{"formula": "wet-chemical Si-Si bond oxidation by aqueous peracetic acid in a SiH₂(OH)-Si(SiH₃)₃ cluster representing silicon", "case": "3 extra explicit H2O, [etchant] = 1 M, multistep oxidation pathway", "xc": "LC-ωPBE-D3(BJ)/SMD//B3LYP-D4", "remark": "this method missed its lab check", "Gibbs free energy of the reactant complex relative to the separated reactants at 25 °C [kJ mol⁻¹]": 21.9, "Gibbs free energy of the intermediate (adduct) relative to the separated reactants at 25 °C [kJ mol⁻¹]": 75.1, "ΔG(TS2) vs. separated reactants (Si–O forming, Si–Si and O–O breaking, 25 °C) [kJ mol⁻¹]": 94.9, "G_rel of the product complex (25 °C, reference: infinitely separated reactants) [kJ mol⁻¹]": -478.4}
{"formula": "chlorine-covered silicon (001) 2×1 surface", "case": "neutral Ge atom on Si's site, periodic surface cell, 2.36 nm²", "xc": "r2SCAN+rVV10", "mean Ge-host bond distance (Ge in the 6th atomic layer) [Å]": 2.39, "mean length of the Ge atom's bonds to the host (in the ninth atomic layer) [Å]": 2.39}